rhombohedral Fe₃Ir intermetallic (space group R-3m) / DFT-r2SCAN / reflectance dip wavelength: 460 nm / reflectance at the local minimum of the reflection spectrum: 52 %
MgNi4P3 (space group P4/mmm) / DFT-r2SCAN / reflectance dip wavelength: 540 nm / reflectance at the local minimum of the reflection spectrum: 35 %
Ti2VSi6 (space group C222) / DFT-r2SCAN / reflectance dip wavelength: 460 nm / reflectance at the local minimum of the reflection spectrum: 44 %
tetragonal Mn₂Si (manganese silicide) (space group I4/mmm) / DFT-r2SCAN / reflectance dip wavelength: 510 nm / reflectance at the local minimum of the reflection spectrum: 50 %